DFT results

a mean-field microkinetic model on rev-vdW-DF2 (worse than guessing on published processes) run on thermal ALD of Rh on the Rh(111) surface from alternating pulses of [RhCl(PF3)2]2 and B2H6, doses: 10 Pa for 2 s then 100 Pa for 10 s, with 5 s purges (remark: this model missed its lab check; saturation is unsure, as dense layers rebuild the surface; unlimited, CVD-like growth from an endless supply of gas, with solid Rh2P favoured) finished: net GPC (Rh, 300 °C) = 74 atoms/nm², net GPC (Rh, 400 °C) = 74 atoms/nm²